Computed values

| formula | symmetry | case | method | distance from the Na atom to its nearest neighbour, Si (charge +1) [Å] | displacement of the Na atom from the lattice site (charge +1) [Å] | distance from the Na atom to its nearest neighbour, Si (charge 0) [Å] | displacement of the Na atom from the lattice site (charge 0) [Å] | distance from the Na atom to its nearest neighbour, Si (charge -1) [Å] | displacement of the Na atom from the lattice site (charge -1) [Å] |
|---|---|---|---|---|---|---|---|---|---|
| ordered Ge0.25Si0.75 | P-4m2 | substitutional sodium on the germanium site, ordered phase of the alloy | DD-RSH-CAM | 2.69 | 0.78 | 2.76 | 1.02 | 2.73 | 1.02 |